- Ca2O8Te3 in P-1, triclinic: r²SCAN r2SCAN Eg w/o SOC 3.56 eV